DFT results

formula & symmetry & case & method & remark & result \\
\hline
TaVCo10Cu4 & Cmmm & - & BEEF-vdW & doubtful & theoretical band gap Eg 0.00 eV \\
ZrNi2Si2 & I4/mmm & - & r²SCAN+SOC & - & DOS near EF (about ±0.4 eV) 0.584 states/eV per atom \\
(0001) Ca3WN3 surface & P63/m & 5.0 Å thick layer & HSE06 & - & theoretical band gap Eg 0.00 eV \\
Ta5Ti3C8 & R3m & Si substitutional on C (Si_C) (site 8 of 8), x_Si = 12.5% & r²SCAN & - & lattice constant a 3.110 Å; unit-cell parameter c 65.81 Å; average distance from the dopant site to its 6 nearest neighbors 2.799 Å; per-atom volume change ΔV/V0 6.641 % \\
(110) TaWCr2 surface & Fm-3m & 8.6 Å thick layer & r²SCAN & - & surface energy σ 3.29 J m⁻² \\
Fe4NiIn2 & C2/m & - & SOGGA11 & - & theoretical band gap Eg 0.00 eV \\
YScFe2CGe2 & Cm & - & PBEsol & - & Debye temperature from elastic wave velocities 452.9 K \\
(010) LiPoO2Br surface & P21/m & 8.2 Å thick layer & PBEsol & - & surface energy σ 0.41 J m⁻² \\